- cyclo[CH2CHCHCHCHCH]* → C6H6* + H* on Ir(211): rev-vdW-DF2 (remark: this method missed its lab check) forward activation barrier from the adsorbed reactant 0.67 eV